First-principles data

## AlMgRh4Sc2 [P4/mmm, No. 123]
r²SCAN results
incompressibility: 158 GPa

## Ti3NiAl3Si2 [P-62m]
r²SCAN results
ratio of absorption cross-section to particle volume for a small sphere suspended in water at wavelengths of 400 to 700 nm: 12 μm²/μm³
ratio of absorption cross-section to particle volume for a small sphere suspended in water at wavelengths of 700 to 1350 nm: 4.8 μm²/μm³

## Y2Mn3Al [R-3m]
r²SCAN results
normalized volume derivative of the magnetic moment, (V/M)(dM/dV): 0.61
bulk modulus of elasticity: 63.6 GPa

## SScSe2 [Cmcm, No. 63]
r²SCAN+rVV10 results
λ at the reflectance dip: 530 nm
reflectivity at the dip wavelength: 43 %

## AlBrO [Pca21, No. 29]
r²SCAN+rVV10 results
effective mass of electrons in the layer plane: 0.41 m_0
electron density-of-states effective mass: 0.41 m_0
conduction-band effective DOS at 300 K: 6.5e+18 cm^-3
gap to the next-higher conduction band: 2.45 eV
effective mass of a hole (m*h): 1.5 m_0
hole effective mass parallel to the layers: 1.1 m_0

## C22H14O3 [P-1, No. 2]
r²SCAN + SOC results
magnitude of the valence-band spin splitting: 0.00 meV
valence-band spin-splitting constant: 0.00 eV Å
conduction-band spin splitting: 0.00 meV
conduction-band spin-splitting constant α: 0.00 eV Å

## pyrite-type PdSe2
r²SCAN results
λ at the reflectance dip: 630 nm
reflectivity at the dip wavelength: 39 %

## AsCu5 [Cmme, No. 67]
r²SCAN results
imaginary part of the interband dielectric function at 0.5 eV: 93
imaginary part of the interband dielectric function at 0.75 eV: 84
imaginary part of the interband dielectric function at 1 eV: 58
imaginary part of the interband dielectric function at 1.25 eV: 41
imaginary part of the interband dielectric function at 1.5 eV: 30
imaginary part of the interband dielectric function at 2 eV: 19

## La3BiCu2O8 [P4mm]
r²SCAN+U results
E_above_hull: 40 meV atom⁻¹
ρ: 7.34 g/cc
ΔEf with SOC: -2.454 eV per atom

## IrNiRuTi [Pmmm, No. 47]
r²SCAN results
elastic modulus c44: 175 GPa
elastic modulus c55: 182 GPa
elastic modulus c66: 180 GPa

## C7H3F3O2 [P21/c, No. 14]
r²SCAN+rVV10 results
volume: 10.0 Å^3/atom

## Li6O6Se [R-3, No. 148]
r²SCAN results
electric field gradient Vzz at O: 15.0 ×10²¹ V/m²
(Vxx − Vyy)/Vzz at the O site: 0.07
O quadrupolar coupling magnitude: 9.30 MHz
position of the highest-frequency peak in the oxygen NQR spectrum: 2.79 MHz

## Ca6MnP5 [P63/mcm]
r²SCAN+rVV10 results
formation energy from the elements: -1.16 eV per atom

## RuZr3 [P4/mmm, No. 123]
r²SCAN results
formation energy from the elements: -0.32 eV per atom

## HfInRh2 [I4/mmm, No. 139]
r²SCAN results
electric field gradient Vzz at Rh: 0.35 ×10²¹ V/m²
(Vxx − Vyy)/Vzz at the Rh site: 0.00
electric field gradient Vzz at Hf: -2.70 ×10²¹ V/m²
(Vxx − Vyy)/Vzz at the Hf site: 0.00
Hf quadrupolar coupling magnitude: 220 MHz
position of the highest-frequency peak in the hafnium NQR spectrum: 47.2 MHz

## Ti3BiH [Pm-3m]
r²SCAN results
volume: 15.0 Å^3/atom